DFT results

According to r²SCAN ΔSCF on r²SCAN+rVV10 geometries, a Si atom (in Cl2Si; bonded to 2 Cl, and to O and Si of the surface) of reacted SiCl2 (inserted into a surface Si-O bond) on amorphous SiO2 surface at a coverage of 4.1 OH per nm² (coverage 0.69 per nm²) (remark: not checked against measurements; one small patch, and a learned potential made the glass; the surface is metastable, as it has a lower form; other products may be lower) has a Si 2p3/2 core-level shift with respect to Si bound to 2 Cl atoms in gaseous SiCl2 of -0.77 eV, a Si 2p3/2 CLS in the initial-state approximation, relative to Si bonded to 2 Cl in an isolated SiCl2 molecule of 0.62 eV and a Si 2p3/2 final-state shift (screening part only) vs. Si bonded to 2 Cl in SiCl2(g) of -1.39 eV.
According to RPBE ΔSCF on r²SCAN+rVV10 geometries, a Si atom (in C6H18N3Si; bonded to 3 N, and to Ru of the surface) of reacted SiH(NMe2)3 (split into C6H18N3Si (on Ru) and H (on Ru)) on bare Ru(0001) (coverage 0.99 per nm²) (remark: not checked against measurements; other products may be lower) has a core-level Si 2p3/2 binding-energy shift (relative to Si bonded to H and 3 N in gaseous SiH(NMe2)3, after adding the adsorbate-free surface's work function) of -0.51 eV.